First-principles data

amorphous In73Si12Sn10Hf5 oxide was studied in r²SCAN (remark: a learned potential made the glass), where its static dielectric constant ε_0 equals 14.6.